Simulation summary

Formula  Case  Theory  Remark  Result
OH- and NH-terminated β-Si3N4(0001) (6.0 OH/nm², 6.0 NH/nm²)  reaction O-H* + Mo(MeCp)(CO)2(NO) → O-Mo(CO)2(NO)* + MeCpH (Mo(MeCp)(CO)2(NO) = dicarbonyl(methylcyclopentadienyl)(nitrosyl)molybdenum), 1.50 nm² cell, gas at 10 Pa  transition-state theory on ωB97M-V//r2SCAN+rVV10  r2SCAN+rVV10 missed its lab check on sticking probabilities; a higher saddle may lie on the way; an unconfirmed saddle; the slab has a lower form  Arrhenius activation energy of the reaction from the adsorbed state (250 °C) 1.71 eV; log10 of the rate constant of the reaction from the adsorbed state in s⁻¹ (250 °C) -4.4; log10 of the reaction probability per collision (250 °C) -14.8
Ru(0001) precovered with one monolayer of H in threefold fcc hollows  reaction SiMe3(NMe2) → C5H14NSi* + H* (by C-H scission; SiMe3(NMe2) = (dimethylamino)trimethylsilane), 1.01 nm² cell, gas at 10 Pa  transition-state theory on r2SCAN+rVV10  this method missed its lab check on sticking probabilities; a structure isn't fully relaxed; another reaction may be faster; the saddle may be that of another motion  Arrhenius activation energy of the reaction from the adsorbed state (250 °C) 1.30 eV; log10 of the prefactor of the reaction from the adsorbed state in s⁻¹ (250 °C) 12.1; log10 of the rate constant of the reaction from the adsorbed state in s⁻¹ (250 °C) -0.4; log10 of the reverse rate constant in s⁻¹ (250 °C) 10.0; log10 of the reaction probability per collision (250 °C) -11.4
amorphous SiO2 with 4.1 OH per nm²  reaction [C4H7O2]* + Mo(CO)6 → [C4H7O2]Mo(CO)5* + CO at a full inhibitor layer of butanoic acid (bound by nPrCOOH + OH* → C4H7O2* + H2O; 3.4 per nm²), 1.45 nm² cell, gas at 10 Pa  transition-state theory on ωB97M-V//r2SCAN+rVV10  not checked against measurements; an unconfirmed saddle; one patch of a glass that a learned potential made; the slab has a lower form; with estimated vibrations  Arrhenius activation energy of the reaction from the adsorbed state (250 °C) 0.90 eV; log10 of the rate constant of the reaction from the adsorbed state in s⁻¹ (250 °C) 4.1; log10 of the reverse rate constant in s⁻¹ (250 °C) 10.6; log10 of the reaction probability per collision (250 °C) -7.7
clean (110) surface of tungsten  reaction MoCp2H2 → MoH(C5H5)2* + H* (MoCp2H2 = bis(cyclopentadienyl)dihydridomolybdenum) at a full inhibitor layer of acetic acid (bound by AcOH → C2H3O2* + ½ H2; 7.4 per nm²), 1.48 nm² cell, gas at 10 Pa  transition-state theory on rev-vdW-DF2//r2SCAN+rVV10  not checked against measurements; from a constrained structure, not a true saddle; the inhibitors move aside, over an unknown barrier; with estimated vibrations  Arrhenius activation energy of the reaction from the adsorbed state (250 °C) 5.43 eV; log10 of the rate constant of the reaction from the adsorbed state in s⁻¹ (250 °C) -40.1; log10 of the reaction probability per collision (250 °C) -54.0
amorphous TiO2 with 4.1 OH/nm²  reaction O-H* + Ru(EtCp)2 → O-Ru(EtCp)* + EtCpH (Ru(EtCp)2 = bis(ethylcyclopentadienyl)ruthenium) at a full inhibitor layer of acetylacetone (enol) (bound by Hacac + OH* → C5H7O2* + H2O; 2.0 per nm²), 1.46 nm² cell, gas at 10 Pa  transition-state theory on rev-vdW-DF2//r2SCAN+rVV10  not checked against measurements; from a constrained structure, not a true saddle; one patch of a glass that a learned potential made; with estimated vibrations  Arrhenius activation energy of the reaction from the adsorbed state (250 °C) 2.90 eV; log10 of the rate constant of the reaction from the adsorbed state in s⁻¹ (250 °C) -15.2; log10 of the reverse rate constant in s⁻¹ (250 °C) 3.6; log10 of the reaction probability per collision (250 °C) -25.3
Si(100)-(2×1) with two H per dimer, one on each dimer atom  reaction Si-H* + HfCpCl3 → Si-Cl* + HfH(C5H5)Cl2 (HfCpCl3 = trichloro(cyclopentadienyl)hafnium), 1.18 nm² cell, gas at 10 Pa  transition-state theory on rev-vdW-DF2//r2SCAN+rVV10  this method missed its lab check on sticking probabilities  Arrhenius activation energy of the reaction from the adsorbed state (250 °C) 1.11 eV; log10 of the rate constant of the reaction from the adsorbed state in s⁻¹ (250 °C) 1.2; log10 of the reverse rate constant in s⁻¹ (250 °C) 10.0; log10 of the reaction probability per collision (250 °C) -13.0
clean C54-TiSi2(001)  reaction Si(nPr)(OMe)3 → C6H15O3Si* + H* (by C-H scission; Si(nPr)(OMe)3 = trimethoxy(propyl)silane), 1.57 nm² cell, gas at 10 Pa  transition-state theory on optB88-vdW//r2SCAN+rVV10  r2SCAN+rVV10 missed its lab check on sticking probabilities; a lower, reacted state exists; includes a rearrangement of the surface; the slab has a lower form; with estimated vibrations  Arrhenius activation energy of the reaction from the adsorbed state (250 °C) 1.16 eV; log10 of the rate constant of the reaction from the adsorbed state in s⁻¹ (250 °C) 0.8
Mo(110), with half a layer of O in threefold hollows (2×1)  reaction RuO4 → RuO3* + O*, 1.12 nm² cell, gas at 10 Pa  transition-state theory on r2SCAN+rVV10  this method missed its lab check on sticking probabilities; a higher saddle may lie on the way; includes a rearrangement of the surface; other bonds change too; the adsorbed molecule has a nearly broken bond  Arrhenius activation energy of the reaction from the adsorbed state (250 °C) 0.41 eV; log10 of the prefactor of the reaction from the adsorbed state in s⁻¹ (250 °C) 13.3; log10 of the rate constant of the reaction from the adsorbed state in s⁻¹ (250 °C) 9.4; log10 of the forward rate per site in s⁻¹, ignoring the reverse reaction (250 °C) 4.3
hydroxylated monoclinic ZrO2(-111), with 4.5 bridging OH per nm²  reaction O-H* + Zr(NMe2)4 → O-Zr(NMe2)3* + HNMe2 (Zr(NMe2)4 = tetrakis(dimethylamido)zirconium) at a full inhibitor layer of acetic acid (bound by AcOH + OH* → C2H3O2* + H2O; 4.5 per nm²), less one molecule per cell,, 1.33 nm² cell, gas at 10 Pa  transition-state theory on rev-vdW-DF2//r2SCAN+rVV10  not checked against measurements; an unconfirmed saddle; with estimated vibrations  Arrhenius activation energy of the reaction from the adsorbed state (250 °C) 0.01 eV; log10 of the rate constant of the reaction from the adsorbed state in s⁻¹ (250 °C) 13.0; log10 of the reaction probability per collision (250 °C) -2.1
amorphous HfO2 with 6.7 OH per nm²  reaction [C5H7O2]* + HfCp2Me2 → Me* + [C5H7O2]Hf(C5H5)2Me* (HfCp2Me2 = bis(cyclopentadienyl)dimethylhafnium) at a full inhibitor layer of acetylacetone (enol) (bound by Hacac + OH* → C5H7O2* + H2O; 3.3 per nm²), 1.19 nm² cell, gas at 10 Pa  transition-state theory on r2SCAN+rVV10  not checked against measurements; a higher saddle may lie on the way; an unconfirmed saddle; one patch of a glass that a learned potential made; with estimated vibrations  Arrhenius activation energy of the reaction from the adsorbed state (250 °C) 1.83 eV; log10 of the prefactor of the reaction from the adsorbed state in s⁻¹ (250 °C) 11.3; log10 of the rate constant of the reaction from the adsorbed state in s⁻¹ (250 °C) -6.3; log10 of the forward rate per site in s⁻¹, ignoring the reverse reaction (250 °C) -14.9
amorphous Al2O3 with 7.2 OH/nm², functionalized by O-H* + WF6 → O-WF5* + HF  reaction WF5* + H2 → WHF4* + HF, 1.11 nm² cell, gas at 10 Pa  transition-state theory on rev-vdW-DF2//r2SCAN+rVV10  not checked against measurements; one patch of a glass that a learned potential made; the precursor's own reaction is doubtful; the slab has a lower form  Arrhenius activation energy of the reaction from the adsorbed state (250 °C) 1.69 eV; log10 of the rate constant of the reaction from the adsorbed state in s⁻¹ (250 °C) -5.3; log10 of the reverse rate constant in s⁻¹ (250 °C) 5.6; Arrhenius activation energy of desorption of the gaseous product (250 °C) 0.74 eV; log10 of the rate constant of desorption of the gaseous product in s⁻¹ (250 °C) 8.7; log10 of the reaction probability per collision (250 °C) -18.9
clean (0001) surface of cobalt  reaction BuPO3H2 → O2P(OH)Bu* + H* (by O-H scission; BuPO3H2 = butylphosphonic acid), 1.47 nm² cell, gas at 10 Pa  transition-state theory on rev-vdW-DF2//r2SCAN+rVV10  this method missed its lab check on sticking probabilities  Arrhenius activation energy of the reaction from the adsorbed state (250 °C) 0.19 eV; log10 of the rate constant of the reaction from the adsorbed state in s⁻¹ (250 °C) 11.4; log10 of the reverse rate constant in s⁻¹ (250 °C) 4.1; log10 of the reaction probability per collision (250 °C) 0.0
clean (111) surface of copper  reaction C2H3O2* + NH3 → AcOH + NH2* at a full inhibitor layer of acetic acid (bound by AcOH → C2H3O2* + ½ H2; 6.7 per nm²), 1.48 nm² cell, gas at 10 Pa  transition-state theory on rev-vdW-DF2//r2SCAN+rVV10  r2SCAN+rVV10 missed its lab check on layers' densities and losses; includes a rearrangement of the surface; other bonds change too  Arrhenius activation energy of the reaction from the adsorbed state (250 °C) 0.59 eV; log10 of the rate constant of the reaction from the adsorbed state in s⁻¹ (250 °C) 7.0
amorphous WO3 with 4.1 × 10¹⁴ OH/cm² (model of W native oxide)  reaction Mo(CO)6 → Mo(CO)5* + CO, 1.46 nm² cell, gas at 10 Pa  transition-state theory on HSE06-D3(BJ)//r2SCAN+rVV10  r2SCAN+rVV10 missed its lab check on sticking probabilities; an approximate top, which may be no true saddle; one patch of a glass that a learned potential made  Arrhenius activation energy of the reaction from the adsorbed state (250 °C) 1.45 eV; log10 of the rate constant of the reaction from the adsorbed state in s⁻¹ (250 °C) -0.8; log10 of the reverse rate constant in s⁻¹ (250 °C) 8.4; log10 of the reaction probability per collision (250 °C) -11.0